| Compound | Symmetry | Method | Result |
|---|---|---|---|
| InAsS₃ | Cmc2₁, #36 | r2SCAN+rVV10 | exfoliation energy 16.3 meV/Å²; exfoliation energy 38 meV/atom; exfoliation energy from a better stacking 17.3 meV/Å²; layer ionisation energy 6.02 eV |
| OsO₂Br₂ | I4/mmm, #139 | r2SCAN+rVV10 | exfoliation energy 19.3 meV/Å²; exfoliation energy 53 meV/atom; layer states at Fermi level 0.75 per eV per atom; layer work function 6.48 eV; layer thickness between outermost nuclei 4.98 Å |
| AsTeSe2 | P1 | r2SCAN+rVV10 | exfoliation energy 13.9 meV/Å²; exfoliation energy 102 meV/atom; layer step in vacuum level 0.55 eV; layer thickness between outermost nuclei 2.93 Å; layer spacing in the crystal 4.33 Å |
| GeAs₂Se₄ | R3̄m, #166 | r2SCAN+rVV10 | exfoliation energy 20.1 meV/Å²; exfoliation energy 36 meV/atom; layer ionisation energy 5.30 eV; layer electron affinity 4.48 eV |
| GeP | R3̄m, #166 | r2SCAN+rVV10 | exfoliation energy 18.2 meV/Å²; exfoliation energy 52 meV/atom; layer ionisation energy 6.02 eV; layer electron affinity 4.44 eV |
| SiP₂Se₆ | R3, #146 | r2SCAN+rVV10 | exfoliation energy 17.3 meV/Å²; exfoliation energy 64 meV/atom; layer ionisation energy 6.01 eV; layer electron affinity 4.37 eV |
| Mg₂P₂Se₆ | C2/m, #12 | r2SCAN+rVV10 | exfoliation energy 15.0 meV/Å²; exfoliation energy 53 meV/atom; exfoliation energy from a better stacking 15.3 meV/Å²; layer ionisation energy 6.25 eV; layer electron affinity 3.79 eV |
| SrZnAsI | R3̄m, #166 | r2SCAN+rVV10 | exfoliation energy 12.5 meV/Å²; exfoliation energy 25 meV/atom; exfoliation energy from a better stacking 12.9 meV/Å²; layer ionisation energy 5.73 eV |
| Bi4Te3Se3 | Cm | r2SCAN+rVV10 | exfoliation energy 18.1 meV/Å²; exfoliation energy 57 meV/atom; layer step in vacuum level 0.23 eV |
| BiInCl₆ | C2, #5 | r2SCAN+rVV10 | exfoliation energy 10.3 meV/Å²; exfoliation energy 50 meV/atom; layer ionisation energy 7.97 eV |
| IrSbSe₄ | C2/m, #12 | r2SCAN+rVV10 | exfoliation energy 19.2 meV/Å²; exfoliation energy 78 meV/atom; exfoliation energy from a better stacking 19.7 meV/Å² |
| HfP₂O₆F₂ | P3̄m1, #164 | r2SCAN+rVV10 | exfoliation energy 17.4 meV/Å²; exfoliation energy 40 meV/atom; layer ionisation energy 8.30 eV; layer electron affinity 2.72 eV |
| Ca₂AlO₃Br | P4/nmm, #129 | r2SCAN+rVV10 | exfoliation energy 17.6 meV/Å²; exfoliation energy 17 meV/atom; layer ionisation energy 6.79 eV; layer electron affinity 2.21 eV |
| Cs₂RbO | C2/m, #12 | r2SCAN+rVV10 | exfoliation energy 14.1 meV/Å²; exfoliation energy 86 meV/atom; layer states at Fermi level 0.68 per eV per atom; layer work function 2.14 eV; layer thickness between outermost nuclei 3.32 Å |
| Sr₂CuZn | R3m, #160 | r2SCAN+rVV10 | exfoliation energy 42.1 meV/Å²; exfoliation energy 172 meV/atom; layer states at Fermi level 0.73 per eV per atom; layer work function 2.95 eV; layer thickness between outermost nuclei 4.01 Å |
| Mn(SO₄)₂ | C2/m, #12 | r2SCAN+U+rVV10 | exfoliation energy 16.1 meV/Å²; exfoliation energy 29 meV/atom; layer thickness between outermost nuclei 5.54 Å; layer spacing in the crystal 6.43 Å; shortest contact between layers 2.81 Å |